Computed values

ωB97X-D3(BJ) predicts that the gas-phase protolysis Ir(acac)(CO)2 + CH3OH → Ir(CH3O)(CO)2 + Hacac (Hacac: acetylacetone (enol), acac: acetylacetonate) has a reaction entropy ΔS_r (298 K, 1 bar) of 39.6 J/(mol K) and a reaction zero-point energy change ΔE_ZPE of -1.3 kJ/mol.

ωB97X-D3(BJ) predicts that the gas-phase oxidative addition Ir(C2H4)(acac) + Si2H6 → Ir(C2H4)(SiH3)2(acac) (acac: acetylacetonate) (remark: the bond is only partly broken in the product) has a reaction entropy ΔS_r (298 K, 1 bar) of -178.5 J/(mol K) and a reaction zero-point energy change ΔE_ZPE of 11.5 kJ/mol.

ωB97X-D3(BJ) gives the gas-phase reaction MoF6 + SiH3NHSiH3 → Mo(N(SiH3)2)F5 + HF (second reactant: a molecular model of an imide bridge; surface modeled: silicon nitride) a reaction entropy ΔS_r (298 K, 1 bar) of -14.7 J/(mol K) and a reaction zero-point energy change ΔE_ZPE of -6.1 kJ/mol.

ωB97X-D3(BJ) predicts that the gas-phase ligand exchange MoCp(CO)2(NO) + AlH3 → MoH(CO)2(NO) + AlH2Cp has a reaction entropy ΔS_r (298 K, 1 bar) of 47.9 J/(mol K) and a reaction zero-point energy change ΔE_ZPE of -2.2 kJ/mol.

ωB97X-D3(BJ) predicts that the vapor-phase ligand metathesis of TiCl4 with SiH(CH3)3 giving TiHCl3 and SiCl(CH3)3 has a reaction entropy ΔS_r (298 K, 1 bar) of 15.6 J/(mol K) and a reaction zero-point energy change ΔE_ZPE of -4.0 kJ/mol.

ωB97X-D3(BJ) gives the protonolysis reaction SiH2Cl2(g) + CH3OH(g) → SiH2ClOCH3(g) + HCl(g) a reaction entropy ΔS_r (298 K, 1 bar) of -6.9 J/(mol K) and a reaction zero-point energy change ΔE_ZPE of -8.9 kJ/mol.

ωB97X-D3(BJ) gives the gas-phase reaction Al(CH3CH(CH3)O)(CH3)2 + Si(O)(OSiH3)3 → Al(CH3C(CH3)O)(CH3)2 + Si(OH)(OSiH3)3 (second reactant: a molecular model of a non-bridging oxygen, which is an Si-O radical; surface modeled: silica) (remark: the pair has a much lower bound form, so the molecule may stay on the site instead) a reaction entropy ΔS_r (298 K, 1 bar) of -3.4 J/(mol K) and a reaction zero-point energy change ΔE_ZPE of -5.5 kJ/mol.

ωB97X-D3(BJ) predicts that the gas-phase oxidative addition CuI + SiH2Cl2 → CuH(SiHCl2)I (remark: a species has a lower, rearranged form; a species is a high-lying triplet, not what would really form) has a reaction entropy ΔS_r (298 K, 1 bar) of -111.1 J/(mol K) and a reaction zero-point energy change ΔE_ZPE of -8.0 kJ/mol.

ωB97X-D3(BJ) (ωB97X-V for some structures) predicts that the gas-phase reaction MoCl5 + Si(NH2)4 → Mo(NHSi(NH2)3)Cl4 + HCl (second reactant: a molecular model of an amino group; surface modeled: silicon nitride) (remark: the new group bends back onto the metal, which a surface may not allow) has a reaction entropy ΔS_r (298 K, 1 bar) of -32.2 J/(mol K) and a reaction zero-point energy change ΔE_ZPE of -8.0 kJ/mol.